DFT results

Calculations on 3C-carborundum [F-43m, No. 216] with PW91 (remark: doubtful: it includes the strain energy of another functional's geometry) yield a ΔE (vs. R3m phase) of -642.3 meV/atom. Calculations on PbTiO3 [Amm2] with PBE+U yield a ΔE (vs. R3m phase) of -0.09 meV/atom.